DFT results

- WMoC2 (Imm2), Se substituting for C (next to 4 Mo and 2 W), 1 in 16: r2SCAN meta-GGA lattice parameter a 2.943 angstrom, unit-cell parameter b 11.46 angstrom, c-axis length 5.096 angstrom, average bond length at the dopant site (6 nearest neighbors) 2.351 angstrom, change in average atomic volume 3.500 %
- HfVSe3Te (Cm): rVV10 lattice parameter a 14.23 angstrom, unit-cell parameter b 3.654 angstrom, c-axis length 6.408 angstrom, density ρ 6.520 g/cc, mean NN distance 2.626 angstrom, ∠(a, c) of the conventional cell 114.8 °
- ordered Ga0.25Al0.75P0.25As0.75 (Amm2), Sn_{As} (next to 4 Al), 1 in 18: r2SCAN meta-GGA lattice parameter a 3.992 angstrom, unit-cell parameter b 8.009 angstrom, c-axis length 11.27 angstrom, average bond length at the dopant site (4 nearest neighbors) 2.590 angstrom, change in average atomic volume 1.246 %
- CrRh3 (P6_3/mmc), Ni_{Cr}, 16.7% Ni: DFT (PBEsol) lattice parameter a 5.316 angstrom, c-axis length 4.223 angstrom, average bond length at the dopant site (12 nearest neighbors) 2.642 angstrom, change in average atomic volume -0.147 %
- ScInF4 (C2/c), Tl_{In}, 1 in 6: r2SCAN meta-GGA lattice parameter a 13.46 angstrom, unit-cell parameter b 5.246 angstrom, c-axis length 5.727 angstrom, average bond length at the dopant site (4 nearest neighbors) 2.760 angstrom, change in average atomic volume 0.266 %
- CsGaP (Immm): r2SCAN meta-GGA lattice parameter a 3.846 angstrom, unit-cell parameter b 9.637 angstrom, c-axis length 10.71 angstrom
- stannite CZGeS, Ti_{Cu}, 1 in 10: r2SCAN meta-GGA lattice parameter a 5.317 angstrom, c-axis length 10.73 angstrom, average bond length at the dopant site (4 nearest neighbors) 2.391 angstrom, change in average atomic volume 2.361 %
- Pd3Se (Cmcm): r2SCAN meta-GGA lattice parameter a 7.675 angstrom, unit-cell parameter b 5.587 angstrom, c-axis length 6.216 angstrom, density ρ 9.923 g/cc, mean NN distance 2.438 angstrom, shortest interatomic distance d_min 2.413 angstrom